Computed values

Task: estimate the DFT-r2SCAN result for H at the coincidence interface of Cu(111) with Al-terminated wurtzite AlN(0001) (most stable site, one solute atom per 0.72 nm², matched at 13:9 surface cells, rotated by 13.9°, AlN strained by -2.2% and -2.2%) (remark: an idealized interface, with no sites tried inside the AlN).
Answer: r_min(H–Cu) measured from the solute 1.67 Å, r_min(H–Al) measured from the solute 2.14 Å, QTAIM charge of the H solute -0.40 e and V_Voronoi of the H solute 8.4 Å^3